r2SCAN with semicore states gives an O atom (bonded to 3 Ga at 1.83 to 1.95 Å) (the 3rd highest in coupling of 3 such) in amorphous Ga-Zn-O with Ga:Zn = 5:1 (melt-quench model no. 4, without defects) (remark: such values missed their lab check; a learned potential made the glass) a quadrupole coupling C_Q of ¹⁷O of 4.01 MHz.
LDA gives RP-phase Sr4Ti3O10 with 1 Pb_Sr per 2 f.u. (stress-free, space group P1, the ideal Ruddlesden-Popper cell's axes a ≤ b) (remark: the same calculation in r2SCAN+rVV10 missed its lab check; the cell is polar, so this may be a frozen ferroelectric's response) a soft-mode frequency along a of 76 cm-1, a soft-mode frequency along b of 92 cm-1, a soft-mode frequency along c of 172 cm-1, a soft-mode share of the ionic permittivity along a of 0.16, a soft-mode share of the ionic permittivity along b of 0.12 and a soft-mode share of the ionic permittivity along c of 0.18.
HSE06 ΔSCF gives a Hf atom (bonded to 6 O at 1.98 to 2.22 Å; 2.0 Å from the defect's centre; at the interface) at an O vacancy with added 2 H (charge +4; 1.0 Å into the amorphous HfO2 from the interface) in a stack of amorphous InGa3Zn2O8 with an amorphous HfO2 overlayer (remark: atoms' shifts narrowly missed their lab check; one small model of the interface; includes a wider rearrangement of the stack; the passivant doesn't stay bonded at the defect; the frozen core made Hf's shifts 21% too large in test molecules) a core-level Hf 4f binding-energy shift (relative to the same atom without the defect) of 1.05 eV.
PBEsol on HSE06 geometries gives the point defect N_i in monoclinic indium gallium zinc oxide (P2/m) (Ga and Zn ordered in rows, charge 0, spin 1/2, about Cs symmetry, nucleus: N with 1 O at 1.34 Å, 1 Ga at 1.91 Å and 1 In at 2.18 Å, part of the defect and with the most spin) an isotropic ¹⁴N hyperfine coupling a of 19.0 MHz, an axial ¹⁴N hyperfine coupling b (A∥ = a + 2b) of 34.5 MHz, a quadrupole coupling eQVzz/h of ¹⁴N of -4.47 MHz and a net spin on the atom (in its Voronoi cell) of 0.686 electrons.
PBEsol on HSE06 geometries gives Mg on Hf's site next to a vacancy of O in HfO2 (Pca21) (charge -1, spin 1/2, on the O site with 3 Hf at a mean 2.10 Å, about C1 symmetry, nucleus: Hf with 6 O at 2.02 to 2.20 Å, with the most spin) (remark: the electron may be partly the host's own) a net spin on the atom (in its Voronoi cell) of 0.239 electrons.
r2SCAN ΔSCF predicts that the nearest metal to an H on metal at interstitial H (charge -1) in amorphous In-Ga-Zn oxide (In:Ga:Zn = 2:1:3) (remark: not checked against measurements; a learned potential made the glass; some sites include a lasting rearrangement of the glass; most sites probably have a lower form) has a scatter (1σ) of the core-level Ga 2p binding-energy shift (over 5 sites where that is Ga) of 0.27 eV and a scatter (1σ) of the core-level In 3d binding-energy shift (over 6 sites where that is In) of 0.12 eV.
rev-vdW-DF2//r2SCAN+rVV10 predicts that the etch step (*N)3Si(NH2) + HF(g) → (*N)3SiF + NH3(g) (HF replacing NH2, with a neighbouring group of the surface as the proton's relay) on a-Si3N4 (NH2 areal density = 4.3 nm⁻², NH areal density = 4.3 nm⁻²) (Si site with initial Si-N bond lengths of 1.73, 1.73, 1.79 and 1.79 Å, cleavage of the 1.73 Å bond, 1.16 nm² surface cell) (remark: not checked against measurements; its edge-sharing tetrahedra may be unusually reactive; one patch of a glass that a learned potential made; one site of one small amorphous model; the surface is metastable, as it has a lower form) has a reaction energy (from the separated reactants to the separated products) of -0.99 eV, a reaction energy (from the separated reactants to the adsorbed products, before desorption) of -1.28 eV and a desorption energy of the gaseous product of 0.30 eV.
r2SCAN on r2SCAN+rVV10 geometries predicts that a surface Si atom (bonded to Cl and Ge, and to F and Cl of the adsorbate; 0.1 Å above the adsorbate-free surface's top heavy atom) beside reacted ClF3 (split into Cl (on Si) and 3 × F (on Si)) on Si0.5Ge0.5(100)-(2×1):Cl with one Cl per dimer atom (at a coverage of 0.82/nm²) (remark: one random arrangement of the alloy; other products may be lower) has a Bader charge of Si (ground state) of 2.40 e and a Bader charge of Si (with the core hole, counting its charge) of 1.93 e.
optB88-vdW//rev-vdW-DF2 predicts that the reaction Ru(acac)3* → Ru(acac)2* + acac* on Al-terminated RuAl(100) precovered with 1.9 CH3CH(CH2)CH3 per nm² (1.61 nm² cell, acac: acetylacetonate) (remark: the same calculation in rev-vdW-DF2 missed its lab check on clean surfaces' barriers; a lower path may have been missed; no saddle, and the path may rise further) has an energy of the proposed path's top above the adsorbed reactant of 0.87 eV.
PBEsol at r2SCAN's lattice predicts that C on N's site next to Si on Al's site in wurtzite AlN (P63mc) (charge 0, Cs symmetry, local vibrational mode: the only one, shared by the defect's Si and C) has a harmonic wavenumber of 938 cm-1.
HSE06-D3//r2SCAN+rVV10 predicts that AlEt3 adsorbed on fluorinated rutile TiO2(110), with 5.2 terminal F and 5.2 bridging F per nm² (coverage 0.87 per nm², reacted: split into AlC2H5 (on F and O) and C4H10 (unbound), 2 Al-C bonds opened and 1 C-C bond formed) (remark: not checked against measurements; depends on the slab's thickness; counts from the monomer, though the vapour can be largely dimers; the surface is metastable, as it has a lower form; other products may be lower) has a reactive adsorption energy from the gas (negative if exothermic) of -4.93 eV.
ωB97M-V//ωB97X-D3(BJ) predicts that gaseous W(CO)5(thf)⁺ (cation of: pentacarbonyl(tetrahydrofuran)tungsten) has a ground-state spin multiplicity of 2.